First-principles data

r2SCAN+D3(BJ) run on ordered In₀.₇₅Ga₀.₂₅Te₀.₅S₀.₅ (P3m1, no. 156), (0001) plane strained biaxially by -0.75% finished: (0001) out-of-plane strain = 0.467 %